Simulation summary

compound; symmetry; system; method; density of states within about 0.2 eV of the Fermi energy [states/eV per atom]
scandium iridium oxide Sc3IrO; R-3c; (10-10) surface plane, 3.5 Å slab; GGA-PBEsol; 0.796